Simulation summary

| crystal | space group | case | method | density of states within about 0.2 eV of the Fermi level [states/eV per atom] |
|---|---|---|---|---|
| 6R-CaSi2 | R-3m | (11-20) facet, 7.7 Å film | mBEEF | 0.287 |